We ran DFT-HSE06 on O-deficient site (V_O) with added H close to the a-Al2O3/a-InGaZn4O7 interface (in the amorphous Al2O3, 0.4 Å away from interface 2) (remark: one site in one model; shallow levels aren't counted; the passivant doesn't stay bonded at the defect; a nearby site is lower; a lower state of another sort isn't counted; includes a wider rearrangement of the stack) and found that its q for E_VBM ≤ E_F ≤ E_CBM in a-InGaZn4O7 is 3 e.

When Si on Zn's site with added H near the interface of amorphous HfO2 on amorphous InGaZn4O7 (2.3 Å into the amorphous InGaZn4O7 from interface 1) is calculated with DFT-HSE06 (remark: one site in one model; shallow levels aren't counted), the q for E_VBM ≤ E_F ≤ E_CBM in a-InGaZn4O7 is 3 e.